| compound | space group | system | functional | remark | result |
|---|---|---|---|---|---|
| Sr2Au3Ga4Bi | No. 21 | substitutional zinc impurity at the gold site (5-fold site), 1 in every 9 substituted | PET-MAD-S 1.6 (machine-learned potential) | - | substitutional energy 0.69 eV |
| CoNi2Cu2 | P-3m1 | (0001) surface, 10.2 Å film | r2SCAN+rVV10 | - | magnetic moment per atom 0.62 μB/atom |
| Hf3Pt2NiAl3 | No. 157 | neutral platinum vacancy, pure-element reservoirs, 27-atom supercell | PBEsol | - | energy of formation 3.57 eV |
| V6RhPd | Pm-3 | neutral C interstitial, 32-atom cell, from the pure elements | r2SCAN+SOC | doubtful: it includes the strain energy of another functional's geometry | energy of formation 1.13 eV |
| PdTe4 | No. 2 | neutral palladium vacancy, in the palladium-rich limit, using a cell of 30 atoms | MACE-MPA-0 (machine-learned potential) | doubtful: it includes the strain energy of another functional's geometry | energy of formation 1.55 eV |
| 2H delafossite copper aluminum dioxide | - | substitutional bismuth impurity at the copper site, 1 in every 8 substituted | r2SCAN+D3(BJ)-ATM | - | substitutional energy 1.40 eV |
| MgSc2B6 | No. 191 | (10-10) surface, 9.3 Å thick film | WC | doubtful: it includes the strain energy of another functional's geometry | surface energy σ 3.30 J/m^2 |
| Sr2Zn4InAl3 | C222 | Ga substituting for Zn (site 2 of 3), 1 in 12 | r2SCAN | - | length of lattice vector a 6.180 Å; unit-cell edge length b 6.187 Å; c-axis length 11.20 Å; doped-site bond distance d_avg, averaged over the 4 nearest neighbours 2.625 Å; ΔV/V (per-atom volumes) 0.090 % |